With r2SCAN, we obtain for arsenopyrite-type FeAsTe (uniaxial strain ε = -2% along [010]) a lowest optical phonon at the zone centre (negative if imaginary) of 103.8 cm⁻¹.